Calculated properties

- WPt5Cu2 [I4/mmm]: r²SCAN absorption cross section per unit volume of a small sphere in water from 400 to 700 nm 9.2 μm²/μm³, absorption cross section per unit volume of a small sphere in water from 700 to 1350 nm 2.9 μm²/μm³
- PtCu6Ag [P4/mmm, #123]: r²SCAN absorption cross section per unit volume of a small sphere in water from 400 to 700 nm 22 μm²/μm³, absorption cross section per unit volume of a small sphere in water from 700 to 1350 nm 3.3 μm²/μm³
- LaRhTe [P63/mmc, #194]: r²SCAN absorption cross section per unit volume of a small sphere in water from 400 to 700 nm 14 μm²/μm³, absorption cross section per unit volume of a small sphere in water from 700 to 1350 nm 5.0 μm²/μm³
- TbPdGa [Pnma, #62]: r²SCAN absorption cross section per unit volume of a small sphere in water from 400 to 700 nm 23 μm²/μm³, absorption cross section per unit volume of a small sphere in water from 700 to 1350 nm 5.1 μm²/μm³
- SrCu8As4 [I4/m, #87]: r²SCAN absorption cross section per unit volume of a small sphere in water from 400 to 700 nm 14 μm²/μm³, absorption cross section per unit volume of a small sphere in water from 700 to 1350 nm 7.7 μm²/μm³
- La2PdAg [P21/m, #11]: r²SCAN absorption cross section per unit volume of a small sphere in water from 400 to 700 nm 23 μm²/μm³, absorption cross section per unit volume of a small sphere in water from 700 to 1350 nm 7.3 μm²/μm³
- Sr2Pd3P3 [Immm, #71]: r²SCAN absorption cross section per unit volume of a small sphere in water from 400 to 700 nm 18 μm²/μm³, absorption cross section per unit volume of a small sphere in water from 700 to 1350 nm 9.9 μm²/μm³
- CaYZn2 [P4/mmm, #123]: r²SCAN absorption cross section per unit volume of a small sphere in water from 400 to 700 nm 20 μm²/μm³, absorption cross section per unit volume of a small sphere in water from 700 to 1350 nm 9.3 μm²/μm³
- Mg6HgCd2 [P-62m, #189]: r²SCAN absorption cross section per unit volume of a small sphere in water from 400 to 700 nm 6.4 μm²/μm³, absorption cross section per unit volume of a small sphere in water from 700 to 1350 nm 1.9 μm²/μm³
- PtSc6S4 [Cmcm]: r²SCAN absorption cross section per unit volume of a small sphere in water from 400 to 700 nm 31 μm²/μm³, absorption cross section per unit volume of a small sphere in water from 700 to 1350 nm 6.8 μm²/μm³
- ordered CaGa2.5Al1.5 [P-4m2, #115]: r²SCAN absorption cross section per unit volume of a small sphere in water from 400 to 700 nm 8.5 μm²/μm³, absorption cross section per unit volume of a small sphere in water from 700 to 1350 nm 4.3 μm²/μm³
- CaMgAg [C2/m]: r²SCAN absorption cross section per unit volume of a small sphere in water from 400 to 700 nm 32 μm²/μm³, absorption cross section per unit volume of a small sphere in water from 700 to 1350 nm 3.2 μm²/μm³
- Na2HfSnTe4 [P2/m, #10]: r²SCAN+rVV10 absorption cross section per unit volume of a small sphere in water from 400 to 700 nm 9.7 μm²/μm³, absorption cross section per unit volume of a small sphere in water from 700 to 1350 nm 2.1 μm²/μm³
- Li4Mg2HgTl [P-4m2, #115]: r²SCAN absorption cross section per unit volume of a small sphere in water from 400 to 700 nm 21 μm²/μm³, absorption cross section per unit volume of a small sphere in water from 700 to 1350 nm 3.3 μm²/μm³
- NbMnFe4 [F-43m, #216]: r²SCAN absorption cross section per unit volume of a small sphere in water from 400 to 700 nm 12 μm²/μm³, absorption cross section per unit volume of a small sphere in water from 700 to 1350 nm 3.4 μm²/μm³
- NbSe4 [P4/mcc, #124]: r²SCAN absorption cross section per unit volume of a small sphere in water from 400 to 700 nm 7.7 μm²/μm³, absorption cross section per unit volume of a small sphere in water from 700 to 1350 nm 6.4 μm²/μm³
- Ca4BiAsN [Cmcm]: r²SCAN+rVV10 absorption cross section per unit volume of a small sphere in water from 400 to 700 nm 1.7 μm²/μm³, absorption cross section per unit volume of a small sphere in water from 700 to 1350 nm 19 μm²/μm³
- VFe6Al [P4/mmm, #123]: r²SCAN absorption cross section per unit volume of a small sphere in water from 400 to 700 nm 11 μm²/μm³, absorption cross section per unit volume of a small sphere in water from 700 to 1350 nm 4.8 μm²/μm³
- FeCuGe [P4/nmm, #129]: r²SCAN absorption cross section per unit volume of a small sphere in water from 400 to 700 nm 15 μm²/μm³, absorption cross section per unit volume of a small sphere in water from 700 to 1350 nm 6.4 μm²/μm³
- ScNi2Ga3 [P6/mmm, #191]: r²SCAN absorption cross section per unit volume of a small sphere in water from 400 to 700 nm 13 μm²/μm³, absorption cross section per unit volume of a small sphere in water from 700 to 1350 nm 8.7 μm²/μm³
- Ni2CuZn4 [I4/mmm, #139]: r²SCAN absorption cross section per unit volume of a small sphere in water from 400 to 700 nm 20 μm²/μm³, absorption cross section per unit volume of a small sphere in water from 700 to 1350 nm 4.4 μm²/μm³
- Mg4AuSn3 [P4/mmm, #123]: r²SCAN absorption cross section per unit volume of a small sphere in water from 400 to 700 nm 10 μm²/μm³, absorption cross section per unit volume of a small sphere in water from 700 to 1350 nm 1.2 μm²/μm³
- FePt4 [I4/m]: r²SCAN absorption cross section per unit volume of a small sphere in water from 400 to 700 nm 10 μm²/μm³, absorption cross section per unit volume of a small sphere in water from 700 to 1350 nm 2.6 μm²/μm³
- MgZrAu4 [C2/m, #12]: r²SCAN absorption cross section per unit volume of a small sphere in water from 400 to 700 nm 15 μm²/μm³, absorption cross section per unit volume of a small sphere in water from 700 to 1350 nm 6.6 μm²/μm³
- NbMoIr2 [P4/mmm, #123]: r²SCAN absorption cross section per unit volume of a small sphere in water from 400 to 700 nm 8.3 μm²/μm³, absorption cross section per unit volume of a small sphere in water from 700 to 1350 nm 5.0 μm²/μm³
- ZrCu2Zn3 [P6/mmm, #191]: r²SCAN absorption cross section per unit volume of a small sphere in water from 400 to 700 nm 20 μm²/μm³, absorption cross section per unit volume of a small sphere in water from 700 to 1350 nm 4.9 μm²/μm³
- Y6Sb2AsTe3 [C2/m]: r²SCAN+rVV10 absorption cross section per unit volume of a small sphere in water from 400 to 700 nm 11 μm²/μm³, absorption cross section per unit volume of a small sphere in water from 700 to 1350 nm 16 μm²/μm³
- ZrNiIr2 [P4/mmm, #123]: r²SCAN absorption cross section per unit volume of a small sphere in water from 400 to 700 nm 8.5 μm²/μm³, absorption cross section per unit volume of a small sphere in water from 700 to 1350 nm 4.3 μm²/μm³
- LaIr3Ga4 [P4/mmm, #123]: r²SCAN absorption cross section per unit volume of a small sphere in water from 400 to 700 nm 15 μm²/μm³, absorption cross section per unit volume of a small sphere in water from 700 to 1350 nm 6.4 μm²/μm³
- Ta2W [Cmcm]: r²SCAN absorption cross section per unit volume of a small sphere in water from 400 to 700 nm 14 μm²/μm³, absorption cross section per unit volume of a small sphere in water from 700 to 1350 nm 5.4 μm²/μm³
- NpFe4Al8 [I4/mmm]: r²SCAN absorption cross section per unit volume of a small sphere in water from 400 to 700 nm 13 μm²/μm³, absorption cross section per unit volume of a small sphere in water from 700 to 1350 nm 4.1 μm²/μm³
- NbFeRu2 [Fm-3m, #225]: r²SCAN absorption cross section per unit volume of a small sphere in water from 400 to 700 nm 7.0 μm²/μm³, absorption cross section per unit volume of a small sphere in water from 700 to 1350 nm 3.1 μm²/μm³